DFT results

Crystal  Space group  Method  Result
Heusler MgNi$_{2}$In  No. 225  PET-OMat-S (machine-learned potential)  mean atomic volume 14.7 A^3/atom
Ba$_{3}$S$_{2}$Se  No. 164  PET-OMat-S (machine-learned potential)  bulk modulus K 39 GPa
Ba2SrHf3O9  P-3m1  PBEsol  lowest zone-centre optic mode frequency (negative when imaginary) -92.45 cm^-1; relative permittivity ε$_{r}$ (electronic contribution, averaged over directions) 4.668; long-wavelength refractive index n$_{∞}$ averaged over polarisation directions 2.160; birefringence Δn (n$_{e}$ − n$_{o}$) -0.001
RuNiGaSi  Pmmm  r2SCAN  electronic DOS in a window of about ±0.2 eV centered on the Fermi energy 0.498 states/eV per atom; average Fermi velocity 4.235 10⁵ m/s; direction-averaged Drude plasma frequency 5.225 eV; orientation-averaged ρλ product 9.908 10⁻¹⁶ Ω m²